Calculated properties

Calculations on cleavage along the (111) plane of BeTe (beryllium telluride) in F-43m (fracture surfaces ending in Be and Te layers respectively, originally 2.45 Å apart) with r2SCAN+rVV10 on r2SCAN geometries (remark: not checked against measurements) yield a peak cohesive stress in unrelaxed cleavage, approximated by the stress at r2SCAN's peak-stress opening of 13.7 GPa.